Calculated properties

When beta-tin nitride (No. 176) (-1.5% axial strain in the [0001] direction) is calculated with PBE, the avg. transverse strain ε$_T$ is 0.398 %.